InGaZnO$_4$ in a low-density amorphous state at 5.24 g/cm³, In atom (bonded to 5 O; 2.60 Å from the defect) at interstitial H (charge -1; as a hydroxyl; nearest metals Ga at 2.5 Å, In at 2.6 Å, In at 2.9 Å, Ga at 2.9 Å and In at 3.0 Å) / r2SCAN (remark: such values missed their lab check, which had only other elements; a learned potential made the glass; metals trap two of the electrons, and in HSE06 such forms are almost never as stable as charge +1; includes a lasting rearrangement of the glass) / ¹¹⁵In NMR quadrupolar coupling parameter C_Q: -202 MHz / quadrupolar asymmetry parameter η$_Q$: 0.87